Computed values

When a Ga atom (bonded to 5 O at 1.84 to 2.25 Å) in amorphous indium gallium oxide with an atomic In:Ga ratio of 3:1 (pristine structure from quench run 8) is calculated with r²SCAN with semicore states (remark: such values missed their lab check; a learned potential made the glass), the ⁷¹Ga quadrupolar coupling constant C_Q is -23.0 MHz.

We ran LAK on r²SCAN geometries on a Ga atom (bonded to 5 O at 1.91 to 2.03 Å) in amorphous Ga2O3 (defect-free, quenched sample 6) (remark: such values missed their lab check; a learned potential made the glass) and found that its ⁷¹Ga quadrupolar coupling constant C_Q is 16.3 MHz.

When a Ga atom (bonded to 4 O; 3.55 Å from the defect) at an O vacancy with one H 2.6 Å away (charge -1; as H on metal; the missing O was bonded to 2 In and 2 Zn; the metals nearest to the vacant site are In at 1.6 Å, In at 1.9 Å, Zn at 2.6 Å, Zn at 2.7 Å and Zn at 2.9 Å) in a-In–Ga–Zn–O with cation ratio In:Ga:Zn = 5:1:6 is calculated with LAK on r²SCAN geometries (remark: such values missed their lab check; a learned potential made the glass; it may ionize in a larger cell; metals trap two of the electrons, and in HSE06 such forms are almost never as stable as charge +1), the ⁷¹Ga quadrupolar coupling constant C_Q is -11.7 MHz.

When a Ga atom (bonded to 4 O; 3.24 Å from the defect) at interstitial H (charge +1; as a hydroxyl; nearest metals Ga at 2.5 Å, In at 2.6 Å, In at 2.9 Å, Ga at 3.1 Å and Ga at 3.2 Å) in amorphous indium gallium oxide with an atomic In:Ga ratio of 1:1 is calculated with HSE06 on r²SCAN geometries (remark: such values missed their lab check; a learned potential made the glass), the ⁷¹Ga quadrupolar coupling constant C_Q is 21.5 MHz.

When a Ga atom (neighbours O at 1.81, 1.83 and 1.91 Å; H at 1.52 Å; nearest metal In at 3.01 Å; 1.52 Å from the defect) at an O vacancy with one H 3.5 Å away (charge -1; as H on metal; the missing O was bonded to 1 In, 1 Ga and 1 Zn; the metals nearest to the vacant site are Zn at 1.7 Å, In at 1.9 Å, In at 2.4 Å, Zn at 3.3 Å and In at 3.4 Å) in amorphous In-Ga-Zn oxide (In:Ga:Zn = 2:1:2) is calculated with LAK on r²SCAN geometries (remark: such values missed their lab check; a learned potential made the glass; it may ionize in a larger cell; metals trap two of the electrons, and in HSE06 such forms are almost never as stable as charge +1; the sign means little, as η is near 1), the ⁷¹Ga quadrupolar coupling constant C_Q is 24.9 MHz and the asymmetry parameter of the nuclear quadrupole interaction is 0.97.

When a Ga atom (bonded to 4 O; 3.52 Å from the defect) at an O vacancy (charge 0; the missing O was bonded to 1 In and 2 Ga; nearest metals Ga at 1.2 Å, In at 2.2 Å, Ga at 2.6 Å, Ga at 2.8 Å and Ga at 3.5 Å) in amorphous In-Ga oxide (In:Ga = 1:2) is calculated with DFT (r2SCAN) (remark: such values missed their lab check; a learned potential made the glass), the ⁷¹Ga quadrupolar coupling constant C_Q is 27.5 MHz and the asymmetry parameter of the nuclear quadrupole interaction is 0.53.

When a Ga atom (bonded to 4 O; 3.13 Å from the defect) at an O vacancy (charge +2; the missing O was bonded to 2 In and 1 Ga; nearest metals In at 2.0 Å, Ga at 2.1 Å, In at 2.7 Å, Zn at 3.1 Å and Ga at 3.1 Å) in a-In–Ga–Zn–O with cation ratio In:Ga:Zn = 4:1:1 is calculated with DFT (r2SCAN) (remark: such values missed their lab check; a learned potential made the glass), the ⁷¹Ga quadrupolar coupling constant C_Q is 12.2 MHz and the asymmetry parameter of the nuclear quadrupole interaction is 0.78.

We ran LAK on r²SCAN geometries on a Ga atom (bonded to 5 O at 1.88 to 2.00 Å) in a-In–Ga–Zn–O with cation ratio In:Ga:Zn = 1:2:1 (pristine structure from quench run 7) (remark: such values missed their lab check; a learned potential made the glass) and found that its ⁷¹Ga quadrupolar coupling constant C_Q is -9.4 MHz.

When a Ga atom (bonded to 4 O; to 5 O without the defect; 2.24 Å from the defect) at an O vacancy holding one H (charge -1; as H on metal; the missing O was bonded to 1 In and 2 Ga; nearest metals Ga at 1.6 Å, In at 1.7 Å, Ga at 2.2 Å, Ga at 3.3 Å and In at 3.4 Å) in amorphous indium gallium oxide with an atomic In:Ga ratio of 1:5 is calculated with DFT (r2SCAN) (remark: such values missed their lab check; a learned potential made the glass; metals trap two of the electrons, and in HSE06 such forms are almost never as stable as charge +1; includes a lasting rearrangement of the glass), the ⁷¹Ga quadrupolar coupling constant C_Q is 25.1 MHz and the asymmetry parameter of the nuclear quadrupole interaction is 0.14.

When a Ga atom (bonded to 5 O; 3.21 Å from the defect) at an O vacancy holding two H (charge +2; as one H on metal and a hydroxyl; the missing O was bonded to 1 In, 1 Ga and 1 Zn; nearest metals Ga at 2.1 Å, Zn at 2.2 Å, In at 2.7 Å, Ga at 2.8 Å and Zn at 3.1 Å) in amorphous In-Ga-Zn oxide (In:Ga:Zn = 1:4:1) is calculated with DFT (r2SCAN) (remark: such values missed their lab check; a learned potential made the glass), the ⁷¹Ga quadrupolar coupling constant C_Q is 20.7 MHz and the asymmetry parameter of the nuclear quadrupole interaction is 0.44.

We ran LAK on r²SCAN geometries on a Ga atom (bonded to 4 O at 1.80 to 1.95 Å) in amorphous gallium zinc oxide with an atomic Ga:Zn ratio of 2:1 (pristine structure from quench run 7) (remark: such values missed their lab check; a learned potential made the glass) and found that its ⁷¹Ga quadrupolar coupling constant C_Q is 20.9 MHz.

We ran DFT (r2SCAN) on a Ga atom (bonded to 4 O; 3.90 Å from the defect) at an O vacancy (charge 0; the missing O was bonded to 2 Ga and 1 Zn; nearest metals Ga at 0.9 Å, Ga at 2.0 Å, Zn at 2.2 Å, Zn at 2.9 Å and Ga at 3.2 Å) in a-In–Ga–Zn–O with cation ratio In:Ga:Zn = 2:3:1 (remark: such values missed their lab check; a learned potential made the glass; includes a lasting rearrangement of the glass) and found that its ⁷¹Ga quadrupolar coupling constant C_Q is -15.2 MHz and its asymmetry parameter of the nuclear quadrupole interaction is 0.07.

We ran LAK on r²SCAN geometries on a Ga atom (bonded to 4 O at 1.78 to 1.89 Å) in amorphous gallium zinc oxide with an atomic Ga:Zn ratio of 1:1 (pristine structure from quench run 8) (remark: such values missed their lab check; a learned potential made the glass) and found that its ⁷¹Ga quadrupolar coupling constant C_Q is -17.3 MHz.

We ran LAK on r²SCAN geometries on a Ga atom (bonded to 6 O; to 5 O without the defect; 2.41 Å from the defect) at interstitial H (charge +1; as a hydroxyl; nearest metals Ga at 2.4 Å, In at 2.6 Å, Ga at 2.9 Å, In at 2.9 Å and In at 3.1 Å) in amorphous indium gallium oxide with an atomic In:Ga ratio of 2:1 (remark: such values missed their lab check; a learned potential made the glass) and found that its ⁷¹Ga quadrupolar coupling constant C_Q is 17.4 MHz.

When a Ga atom (bonded to 5 O; to 4 O without the defect; 2.87 Å from the defect) at interstitial H (charge +1; as a hydroxyl; nearest metals Zn at 2.6 Å, Ga at 2.8 Å, In at 2.8 Å, In at 2.8 Å and Ga at 2.9 Å) in a-In–Ga–Zn–O with cation ratio In:Ga:Zn = 2:1:3 is calculated with HSE06 on r²SCAN geometries (remark: such values missed their lab check; a learned potential made the glass; includes a lasting rearrangement of the glass), the ⁷¹Ga quadrupolar coupling constant C_Q is 22.1 MHz.

When a Ga atom (bonded to 4 O; 2.42 Å from the defect) at interstitial H (charge -1; as a hydroxyl; nearest metals Ga at 2.4 Å, Ga at 2.4 Å, Zn at 2.6 Å, Ga at 3.2 Å and Ga at 3.3 Å) in a-InGaZnO4 (cooling rate 3 K/ps) is calculated with DFT (r2SCAN) (remark: such values missed their lab check; a learned potential made the glass; it may ionize in a larger cell; metals trap two of the electrons, and in HSE06 such forms are almost never as stable as charge +1; the sign means little, as η is near 1), the ⁷¹Ga quadrupolar coupling constant C_Q is 15.6 MHz and the asymmetry parameter of the nuclear quadrupole interaction is 0.99.

When a Ga atom (bonded to 4 O at 1.85 to 1.89 Å) in amorphous Ga-Zn oxide (Ga:Zn = 1:2) (defect-free, quenched sample 7) is calculated with LAK on r²SCAN geometries (remark: such values missed their lab check; a learned potential made the glass; the sign means little, as η is near 1), the ⁷¹Ga quadrupolar coupling constant C_Q is -10.5 MHz.

When a Ga atom (bonded to 4 O; to 5 O without the defect; 3.91 Å from the defect) at an O vacancy holding one H (charge -1; as H on metal; the missing O was bonded to 3 Ga; nearest metals Ga at 1.8 Å, Ga at 1.8 Å, Ga at 1.9 Å, Zn at 3.6 Å and Ga at 3.6 Å) in amorphous Ga-Zn oxide (Ga:Zn = 5:1) is calculated with DFT (r2SCAN) (remark: such values missed their lab check; a learned potential made the glass; metals trap two of the electrons), the ⁷¹Ga quadrupolar coupling constant C_Q is -22.5 MHz and the asymmetry parameter of the nuclear quadrupole interaction is 0.24.

When a Ga atom (bonded to 4 O at 1.86 to 1.91 Å) in a-In–Ga–Zn–O with cation ratio In:Ga:Zn = 3:2:1 (pristine structure from quench run 5) is calculated with LAK on r²SCAN geometries (remark: such values missed their lab check; a learned potential made the glass), the ⁷¹Ga quadrupolar coupling constant C_Q is 13.0 MHz.

When a Ga atom (bonded to 5 O; 3.88 Å from the defect) at an O vacancy (charge 0; the missing O was bonded to 1 In, 2 Ga and 1 Zn; nearest metals In at 1.6 Å, Ga at 2.0 Å, Zn at 2.1 Å, Ga at 2.2 Å and Zn at 3.6 Å) in a-In–Ga–Zn–O with cation ratio In:Ga:Zn = 1:3:2 is calculated with HSE06 on r²SCAN geometries (remark: such values missed their lab check; a learned potential made the glass), the ⁷¹Ga quadrupolar coupling constant C_Q is -20.3 MHz.

We ran HSE06 on r²SCAN geometries on a Ga atom (with a share of the trapped electrons; neighbours O at 1.87, 1.89 and 2.01 Å; nearest metal Zn at 2.66 Å; 1.46 Å from the defect) at an O vacancy with one H 2.3 Å away (charge -1; as H on metal; the missing O was bonded to 1 Ga and 3 Zn; the metals nearest to the vacant site are Ga at 1.5 Å, Zn at 1.7 Å, Zn at 1.7 Å, Zn at 2.6 Å and In at 3.4 Å) in amorphous In-Ga-Zn oxide (In:Ga:Zn = 1:3:6) (remark: such values missed their lab check; a learned potential made the glass; metals trap two of the electrons, and in HSE06 such forms are almost never as stable as charge +1) and found that its ⁷¹Ga quadrupolar coupling constant C_Q is -21.5 MHz and its asymmetry parameter of the nuclear quadrupole interaction is 0.69.